Simulation summary

Calculations on MnSiO3 [C2/c] with r2SCAN+U+rVV10 yield an elongation of the equilibrium shape of 1.22, a flatness of the equilibrium shape of 1.22, a share of the equilibrium shape on its main form of face of 52 %, a mean surface energy of the equilibrium shape of 1.14 J/m², a formation energy of a 5 nm particle of -2.582 eV per atom and a sphericity of the equilibrium shape of 0.88.
With r2SCAN meta-GGA, we obtain for Ba2 N3 V1 [Cmce] an elongation of the equilibrium shape of 1.26, a flatness of the equilibrium shape of 1.52, a share of the equilibrium shape on its main form of face of 46 %, a mean surface energy of the equilibrium shape of 0.72 J/m², a formation energy of a 5 nm particle of -1.177 eV per atom and a sphericity of the equilibrium shape of 0.819.
With r2SCAN+rVV10, we obtain for LiTcSn4 [I4/mcm] an elongation of the equilibrium shape of 1, a flatness of the equilibrium shape of 1.43, a share of the equilibrium shape on its main form of face of 22 %, a mean surface energy of the equilibrium shape of 1.00 J/m², a formation energy of a 5 nm particle of 0.026 eV per atom and a sphericity of the equilibrium shape of 0.95.
With r2SCAN+rVV10, we obtain for Ag1 Cs2 S4 Ta1 [Fddd] an elongation of the equilibrium shape of 2.27, a flatness of the equilibrium shape of 1.05, a share of the equilibrium shape on its main form of face of 35 %, a mean surface energy of the equilibrium shape of 0.25 J/m², a formation energy of a 5 nm particle of -1.183 eV per atom and a sphericity of the equilibrium shape of 0.83.